First-principles data

r2SCAN+U run on CrWO4 [Cmmm] finished: bulk over shear modulus = 1.98, longitudinal sound speed = 7.27 km/s, transverse sound speed = 3.99 km/s, mean sound speed = 4.45 km/s, Debye temperature = 602 K, minimum lattice thermal conductivity = 1.7 W/(m K)
r²SCAN run on tetragonal Ga2PdSc5 [I4/mcm, tetragonal] finished: states at the Fermi level per eV per atom of its element (Sc 3d) = 0.86, states at the Fermi level per eV per atom of its element (Pd 4d) = 0.11, states at the Fermi level per eV per atom of its element (Ga 4s) = 0.012, states at the Fermi level per eV per atom of its element (Ga 4p) = 0.15
r²SCAN run on tetragonal CrTa4 [I4/m, tetragonal] finished: wavelength (dip in reflectance) = 550 nm, reflectance (dip in reflectance) = 51 %
r2SCAN+rVV10 run on monoclinic I4LiRbSr [P21/m, monoclinic] finished: volume = 40 Å³/atom
r2SCAN+rVV10 run on C30H28N2NiS4 [P-1] finished: electrons per atom (filled shells, C 2p) = 2.8, band centre from the valence band top (filled shells, C 2p) = -5.65 eV, electrons per atom (filled shells, S 3p) = 4.3, band centre from the valence band top (filled shells, S 3p) = -3.22 eV
r²SCAN run on tetragonal PdTi4Zn [P4/mmm, tetragonal] finished: mean Bader charge (Pd) = -1.48 e, mean Bader charge (Zn) = -1.12 e
r2SCAN+U run on monoclinic FeMg3O4 [P21/m, monoclinic] finished: field gradient Vzz (Fe) = 14.4 ×10²¹ V/m², field gradient's asymmetry (Fe) = 0.05
HSE06 run on monoclinic CoCuKSe3 [P21/m, monoclinic] finished: computed band gap = 0.0 eV
HSE06 run on cubic O6RuSr2Zr [Fm-3m, cubic] finished: computed least direct gap = 1.71 eV
r²SCAN run on trigonal BaF6LiSc [P-31c, trigonal] finished: electron mass (in the ab plane) = 37 m_e
r2SCAN+U run on monoclinic Co3O13P3Sr [P21/m, monoclinic] finished: elastic constant (C11) = 109 GPa, elastic constant (C12) = 60.3 GPa, elastic constant (C13) = 66.1 GPa, elastic constant (C22) = 222 GPa, elastic constant (C23) = 83.0 GPa, elastic constant (C33) = 177 GPa
r2SCAN+rVV10 run on orthorhombic Ca3PSb [Pmma, orthorhombic] finished: absorption of a small sphere in water (400 to 700 nm) = 7.6 μm²/μm³, absorption of a small sphere in water (700 to 1350 nm) = 0.82 μm²/μm³
r²SCAN run on monoclinic GdO9Ta3 [C2/m, monoclinic] finished: shear modulus = 104 GPa, Young's modulus = 266 GPa, Poisson ratio = 0.28, density = 9.20 g/cm³, hydrostatic bulk modulus = 198 GPa, universal anisotropy index = 0.85
r²SCAN run on tetragonal Al2CMn2Y [P4/mmm, tetragonal] finished: electrons per atom (filled shells, C 2p) = 3.3, band centre from the Fermi level (filled shells, C 2p) = -4.01 eV
r2SCAN shifted to the HSE06 gap+SOC run on Tl2HgThBr6 [R3] finished: refractive index at 589 nm (across c) = 2.02, refractive index at 589 nm (along c) = 2.12
r²SCAN run on monoclinic BeH4KLi [P21/m, monoclinic] finished: electron density of states mass = 2.9 m_e, effective density of conduction states at 300 K = 1.2e+20 per cm³, distance to the next conduction band = 0.28 eV, hole mass = 2.7 m_e, hole density of states mass = 9.3 m_e, effective density of valence states at 300 K = 7.1e+20 per cm³
r2SCAN+rVV10 run on AgGe2SbTe4 [Fmm2] finished: permittivity at 633 nm (ε1) = -7.7, permittivity at 633 nm (ε2) = 51
r2SCAN+SOC run on orthorhombic C2H6ClN5 [P212121, orthorhombic] finished: valence spin splitting = 31 meV, conduction spin splitting = 0.00 meV
r2SCAN+rVV10 run on tetragonal Au2BiY2 [P4/mbm, tetragonal] finished: unscreened plasma energy of free electrons = 4.13 eV, least unscreened plasma energy over polarisations = 3.14 eV, lowest plasmon = 13.50 eV, plasmonic quality −ε1/ε2 at 633 nm = 0.31, sunlight absorbed by an opaque piece = 38 %, daylight through a 10 nm film = 25 %
r²SCAN run on tetragonal GaPd6Y [P4/mmm, tetragonal] (remark: metallic, and in good metals electrons carry most of the heat) finished: electronic thermal conductivity by Wiedemann Franz at 300 K = 26 W/(m K), bulk over shear modulus = 3.29, longitudinal sound speed = 4.55 km/s, transverse sound speed = 2.12 km/s, mean sound speed = 2.38 km/s, Debye temperature = 282 K, minimum lattice thermal conductivity = 0.77 W/(m K)
r²SCAN run on tetragonal Au2Ho2Sn [P42/mnm, tetragonal] finished: electrons per atom (filled shells, Sn 5p) = 3.0, band centre from the Fermi level (filled shells, Sn 5p) = -2.79 eV
r²SCAN run on monoclinic AlCu2S2Se [Cc, monoclinic] finished: band centre from the Fermi level (filled shells, S 3p) = -3.74 eV
r2SCAN+U+rVV10 run on trigonal NiO8Tc2 [P-3m1, trigonal] finished: nearest neighbours (Tc–O) = 1.69 Å, nearest neighbours (Ni–O) = 2.00 Å
r2SCAN+rVV10 run on monoclinic CeRb2S6Sc2 [C2/m, monoclinic] finished: volume = 27 Å³/atom
r2SCAN+rVV10 run on orthorhombic CdSe [Pmmn, orthorhombic] finished: mean Bader basin volume (Cd) = 22.5 Å³, mean Bader basin volume (Se) = 36.5 Å³
r²SCAN run on trigonal GdO8Rb3V2 [P-3m1, trigonal] finished: mean electron effective mass = 1.50 m_e
r2SCAN+U run on tetragonal CrO6SbSn [P42nm, tetragonal] finished: hole mass (in the ab plane) = 12 m_e, hole mass (along c) = 36 m_e
r²SCAN run on orthorhombic Al2Au2Cu [Pmmn, orthorhombic] finished: states at Fermi level with spin-orbit coupling = 0.31 per eV per atom
r²SCAN run on monoclinic EuO7Si2Th [C2, monoclinic] finished: sizes of spin moments (with spin-orbit coupling, Eu) = 6.68 μB, net spin moment (with spin-orbit coupling) = 6.98 μB per formula unit
r²SCAN run on Li2CaIn [Fm-3m] finished: absorption of a small sphere in water (400 to 700 nm) = 18 μm²/μm³, absorption of a small sphere in water (700 to 1350 nm) = 11 μm²/μm³
r²SCAN run on tetragonal ordered Ti2Ga2.5Al0.5 [P4/m, tetragonal] finished: mean Bader basin volume (Ti) = 11.8 Å³, mean Bader basin volume (Ga) = 18.6 Å³, mean Bader basin volume (Al) = 13.8 Å³
r²SCAN run on Cr4As3P [Pmm2] finished: states at the Fermi level per eV per atom of its element (Cr 3d) = 0.48, states at the Fermi level per eV per atom of its element (As 4s) = 0.012, states at the Fermi level per eV per atom of its element (As 4p) = 0.14, states at the Fermi level per eV per atom of its element (P 3p) = 0.13